Simulation summary

According to r2SCAN, Al1 Ga2 Y1 (space group Cmcm, No. 63) has a formation enthalpy of -0.50 eV/atom.

At the r2SCAN level, Ag1 In1 Pt2 (space group Cmmm, No. 65) shows a formation enthalpy of -0.32 eV/atom.

At the r2SCAN level, K1 O4 Pu1 Rb1 (space group Cmcm, No. 63) shows a formation enthalpy of -2.47 eV/atom.

According to r2SCAN, Au1 Eu1 Sn1 (space group Imm2, No. 44) has a formation enthalpy of -0.84 eV/atom.

At the r2SCAN level, Au4 Ho1 (space group I4/m, No. 87) shows a formation enthalpy of -0.65 eV/atom.

According to r2SCAN, Bi4Ti3O12 (space group C2/m) has a formation enthalpy of -2.26 eV/atom.

At the r2SCAN level, Hf3 Pt2 Zr2 (space group C2/m, No. 12) shows a formation enthalpy of -0.68 eV/atom.

At the r2SCAN+rVV10 level, Bi1 In3 Sn1 (space group P2₁/m, No. 11) shows a formation enthalpy of 0.00 eV/atom.

According to r2SCAN+rVV10, Tl2Y2PaSe6 (space group C2/m) has a formation enthalpy of -1.59 eV/atom.

According to r2SCAN+rVV10, Ir2 La6 Se3 Te1 (space group C2/m, No. 12) has a formation enthalpy of -1.69 eV/atom.

According to r2SCAN, Ge3 La2 Ru1 (space group Fmmm, No. 69) has a formation enthalpy of -0.76 eV/atom.

According to r2SCAN, Cu9 Ge1 Zn2 (space group P4/mmm, No. 123) has a formation enthalpy of -0.04 eV/atom.

At the r2SCAN level, K2Pb(BO3)2 (space group R-3m) shows a formation enthalpy of -2.03 eV/atom.

According to r2SCAN+rVV10, Bi3 Br4 Eu1 O4 (space group P4mm, No. 99) has a formation enthalpy of -1.65 eV/atom.

At the r2SCAN+rVV10 level, In1 Sb5 V3 (space group P6/mmm, No. 191) shows a formation enthalpy of -0.09 eV/atom.

At the r2SCAN level, Rb₄Mo₅O₁₅(SeO₃)₂·2H₂O (space group C2, No. 5) shows a formation enthalpy of -1.82 eV/atom.

At the r2SCAN level, C3 Mo2 Sb3 Ti4 (space group C2/c, No. 15) shows a formation enthalpy of -0.54 eV/atom.

At the r2SCAN level, Ga4 Pt3 Y2 Zn1 (space group P4̄m2, No. 115) shows a formation enthalpy of -0.93 eV/atom.

According to r2SCAN, Ga2 Nd3 Ni6 (space group Im3̄m, No. 229) has a formation enthalpy of -0.43 eV/atom.

At the r2SCAN level, Au1 Ni4 Pu1 (space group F4̄3m, No. 216) shows a formation enthalpy of -0.27 eV/atom.

According to r2SCAN, Ba1 Ca1 Zn4 (space group Immm, No. 71) has a formation enthalpy of -0.22 eV/atom.

At the r2SCAN+U+rVV10 level, CH₁₀Cl₃MnNO₂ (space group P2₁/c, No. 14) shows a formation enthalpy of -0.89 eV/atom.

According to r2SCAN, B2 Cr2 Sc1 (space group I4/mmm, No. 139) has a formation enthalpy of -0.42 eV/atom.

At the r2SCAN+rVV10 level, Ag1 Br9 Cs3 Tl2 (space group P3̄m1, No. 164) shows a formation enthalpy of -1.25 eV/atom.

At the r2SCAN level, Nb5Cu4Ge4 (space group I4/m) shows a formation enthalpy of -0.38 eV/atom.

At the r2SCAN level, Co1 Hf1 Ni1 Zr1 (space group Amm2, No. 38) shows a formation enthalpy of -0.36 eV/atom.

According to r2SCAN+rVV10, C₅H₄CuNS (space group C2/c, No. 15) has a formation enthalpy of 0.01 eV/atom.

According to r2SCAN+rVV10, Cd2Al2Se5 (space group P21) has a formation enthalpy of -0.90 eV/atom.

According to r2SCAN, Bi1 Cd2 F8 K1 (space group Pmmm, No. 47) has a formation enthalpy of -2.59 eV/atom.

According to r2SCAN, Ca1 Ga3 Mg1 (space group I4̄m2, No. 119) has a formation enthalpy of -0.44 eV/atom.

At the r2SCAN level, Ba3 Ca1 Ga4 (space group C2/m, No. 12) shows a formation enthalpy of -0.40 eV/atom.

According to r2SCAN, S12 Te1 Y6 (space group R3̄, No. 148) has a formation enthalpy of -1.82 eV/atom.